LiCuCl₂ in P3m1, no. 156 / DFT (PBE) / minimum optical phonon frequency ω_min at the Γ point (imaginary modes negative): 55.05 1/cm / direction-averaged optical dielectric constant: 3.432
Ba₂CuO₂Br in R3̄m, no. 166, V(O) (q = 0) center, 24-atom cell, from the pure elements / DFT (PBE) (remark: doubtful: it includes the strain energy of another functional's geometry) / formation energy E_f: 4.7 eV
Mg₅ZnO₆ in C2/m, no. 12, N(O) center (next to 5 Mg and 1 Zn), 1 in 12 / DFT (PBEsol) / net spin magnetisation per cell: 1 μB / largest local magnetic moment (spin contribution): 0.602 μB
TiSiN₂O(010) surface in Cc, no. 9, 5.8 Å film / HSEsol / ionization potential (IP): 6.1 eV